Simulation summary

| compound | space group | system | functional | net magnetic moment [μB/atom] |
|---|---|---|---|---|
| orthorhombic IrIn<sub>2</sub>BiO<sub>8</sub> | Cmmm, no. 65 | -1.6% biaxial strain parallel to (001) | vdW-DF2 | 0.13 |